Simulation summary

h-BN (P63/mmc), Al on B's site next to B on N's site, at the measured lattice, charge +1, spin 1/2, about Cs symmetry, nucleus: B with 2 N at 1.40 to 1.46 Å and 1 B at 1.60 Å, 1.6 Å from the atom with the most spin, mean of 2 alike; HSE06 (remark: in a test radical the isotropic part was over 25% off the all-electron value); a$_{iso}$(¹¹B): -20.3 MHz; ¹¹B anisotropic hyperfine constant b (A∥ = a + 2b): 2.46 MHz